Simulation summary

Hf₂BP (space group P6₃/mmc, hexagonal); DFT (r2SCAN); magnetic moment per atom: 0.00 μB per atom
La₂GaN₃ (space group C2/c, monoclinic); evGW0 from r2SCAN; evGW0 direct band gap: 3.01 eV